Simulation summary

formula  space group  system  theory  V/N [Å³/atom]
Zr₂FeNi₃  R3̄m, no. 166  -  PET-OMat-S (machine-learned potential)  14
wurtzite gallium bismuthide  P6₃mc, no. 186  pressure: 2 GPa  WC  30